When ordered Sc0.4In0.2Ga0.4N (Immm) (at a pressure of 6 GPa) is calculated with PBEsol, the unit-cell edge length a is 3.112 angstrom, the b-axis length is 4.429 angstrom, the c-axis lattice parameter is 15.35 angstrom, the mass density is 6.501 g cm⁻³ and the average nearest-neighbor distance ⟨d_NN⟩ is 2.142 angstrom.
We ran PBE on GeTeO4 (Cmmm) and found that its lowest Γ-point phonon frequency excluding acoustic modes (imaginary reported as negative) is -88.44 1/cm.
We ran RPBE on In4Sn3Pb (I-42m) and found that its density of states N(E) averaged over approximately E_F ± 0.2 eV is 0.581 states/eV per atom.
We ran PBE+U on BaCa2Mn2O7 (Cmcm) and found that its total magnetic moment per atom is 0.00 Bohr magnetons per atom.
When a free-standing 2D crystal of MoReS4 is calculated with PBEsol, the density of states N(E) averaged over approximately E_F ± 0.2 eV is 0.501 states/eV per atom.
We ran PET-OMat-S (machine-learned potential) on LiHg3 (P63/mmc) (+3.6% biaxial strain in the (0001) plane, other dimensions held) and found that its energy relative to the unstrained structure is 7.112 meV/atom and its average in-plane stress (tensile positive) is 1.162 GPa.
We ran SevenNet-0 (machine-learned potential) on CaSrTi2O6 (Pmm2) and found that its ΔE_f is -3.16 eV/atom.
We ran PBEsol on In6GaAs7 (R3m) and found that its unit-cell edge length a is 4.266 angstrom, its c-axis lattice parameter is 73.17 angstrom, its mass density is 5.542 g cm⁻³ and its average nearest-neighbor distance ⟨d_NN⟩ is 2.595 angstrom.
We ran PBE on SnGeSiN4 (Pm) (shear strain of +1.8% between the [010] and [001] directions) (remark: doubtful: the k-points may have missed a band edge, or a crossing of bands) and found that its hole effective mass m_h* harmonically averaged over directions is 1.685 m₀.
When ordered Hf0.25Ti0.75Si (Pmmm) (+0.5% (001) biaxial strain) is calculated with PBE, the d_max from Hf to its first coordination shell is 2.917 angstrom and the out-of-plane strain normal to (001) is -0.435 %.
When NbSn2S6 (P-3m1) (at a pressure of 3 GPa) is calculated with rev-vdW-DF2, the cell volume per atom is 20.2 Å³ per atom.
We ran PET-OMAD-S (machine-learned potential) on In2GaP2As (P3m1) and found that its cell volume per atom is 24.5 Å³ per atom.